* ferroelectric Pca2_1 HfO2(001) film sandwiched between Ti-terminated TiN(111) electrodes under short-circuit conditions, 8 cation planes thick, rock-salt TiN strained to fit the film, abrupt single-domain model, polarization counted from cubic fluorite, with 1/2 O removed and 1/2 F added for each outermost cation at its top interface, polarized toward the top interface: LDA on r2SCAN+rVV10 geometries (remark: not checked against measurements; includes any change in the interface's reconstruction) energy change from the stoichiometric interface (relative to O2 and F2 at 0 K, uncorrected) 0.62 eV per O replaced